Computed values

PdTh2 in I4/mcm by r2SCAN+SOC -> density of states within about 0.2 eV of the Fermi level 0.990 states/eV per atom